PBE+U run on Mn2TbBaO5 (space group #129) finished: atomic volume = 13.6 Å³ per atom
DFT-PBEsol run on InAl2Ga3N3P3 (space group #157), -1.5% biaxial strain in the (11-20) plane finished: energy difference ΔE with respect to the unstrained lattice = 5.246 meV atom⁻¹, mean in-plane stress (negative in compression) = -3.602 GPa
DFT (r2SCAN) run on BaSrZr2O6 (space group P4/mmm) (remark: doubtful) finished: mean nearest-neighbor separation = 2.253 Å, unit-cell parameter c = 8.356 Å, average distance from the Zr site to its 6 nearest neighbors = 2.089 Å
PET-MAD-S 1.6 (machine-learned potential) run on Na3Li3Bi2 (space group P3m1) finished: lowest Γ-point phonon frequency excluding acoustic modes (imaginary reported as negative) = 34.82 1/cm
PW91 run on L12 NiFe3 (space group #221), at 3 GPa finished: DOS within ~0.2 eV of E_F = 1.269 states/eV per atom, ⟨v_F⟩ = 2.549 10⁵ m/s, near-E_F spin polarization = -44.67 %, max. atomic spin moment m_s = 2.561 μB
DFT-PBE run on Zn2NiPd (space group #123), +0.8% uniaxial strain along [110] finished: atomic volume = 13.3 Å³ per atom
DFT-PBEsol run on SnPbO2S (space group #123), at 3 GPa finished: unit-cell parameter a = 4.048 Å, unit-cell parameter c = 4.985 Å, ρ = 7.926 g/cm^3, mean nearest-neighbor separation = 2.285 Å, average distance from the Pb site to its 12 nearest neighbors = 3.095 Å
DFT-PBEsol run on Cu (space group Fm-3m) finished: unit-cell parameter a = 3.566 Å, ρ = 9.307 g/cm^3, mean nearest-neighbor separation = 2.522 Å, shortest Cu–X distance (X in the first shell) = 2.522 Å, longest Cu–neighbour distance in the first coordination sphere = 2.522 Å [experiment: a = 3.61 Å (fcc, 298 K), density = 8.92 g/cm³ (cubic, 293 K)]